Computed values

r2SCAN+rVV10 run on tetragonal La8SiBi5 in I-4 finished: saturation magnetisation μ_0M_s = 0.10 T, electron spin polarisation at εF = 4 %